With r2SCAN, we obtain for Mn₇InN₂ (P4/mmm, no. 123) a magnetic moment of 0.26 μB/atom.